First-principles data

## cubic AlGa₃P₄ in P4̄3m, No. 215, aluminum-site iron, alloy with ordered site occupancies
DD-RSH-CAM results
remark: this method missed its lab check on levels
zero-phonon line energy E_ZPL for capture of an electron by the defect with charge 0: 1.41 eV
relaxation energy for electron capture in charge state 0: 0.14 eV
mean phonon energy ħω for electron capture at q = 0: 37 meV
Huang–Rhys factor S (lower bound, electron capture, q = 0): 3.6
classical electron capture barrier for charge state 0: 3.02 eV
photoluminescence peak energy for radiative recombination of a conduction-band electron with the defect in charge state 0: 1.28 eV

## the reaction hfac* + CH3OH* → Hhfac* + CH3O* on Rh(100), Hhfac: hexafluoroacetylacetone (enol), hfac: hexafluoroacetylacetonate
harmonic transition-state theory on rev-vdW-DF2 results
remark: this method missed its lab check on barriers
log10(k_rev/s⁻¹) at 300 °C, per site at unit coverages: 10.8